With r²SCAN, we obtain for MoN (Cmc21) a formation enthalpy of -0.52 eV atom⁻¹. Measurements on MoN (phase not stated) find a formation enthalpy of -17 kcal/mol.

Calculations on SrHfB2O6 (R-3, #148) (window: 850 1100) with r²SCAN yield a dominant Raman peak position (850–1100 cm⁻¹ window) of 1000 1/cm, a dS/dΩ of the strongest Raman line within 850–1100 cm⁻¹ of 3.0 10⁻⁹ per cm and steradian, a Raman efficiency summed over all non-longitudinal modes between 850 and 1100 cm⁻¹ of 3.0 10⁻⁹ per cm and steradian, an area of the most intense Raman band in the 850–1100 cm⁻¹ range as a percentage of the full-spectrum area of 2 % and a highest zone-centre vibrational wavenumber excluding the longitudinal-optical (LO) shift of 1254 1/cm.

Calculations on the (01-14) surface of NaYCd2Te2Se2 (P-3m1) with r²SCAN+rVV10 yield a surface energy γ of 0.53 J m-2.

Calculations on NaSnP (P63mc) with r²SCAN+rVV10 yield a volume of 25.1 A^3/atom.

With r²SCAN, we obtain for BeGeN2 (P4_12_12, #92) a magnetic moment per atom of 0.00 μB per atom.

With r²SCAN, we obtain for Nb3TiSr4O12(310) (Im-3m, #229) a surface energy γ of 1.41 J m-2.

Calculations on Mo3Ni2TlCsO12 (P2_13, #198) with r²SCAN+U yield a volume of 16.3 A^3/atom.

Calculations on KBa3Hf2Nb2O12 (R-3m) with r²SCAN+rVV10 yield a K0 of 183 GPa.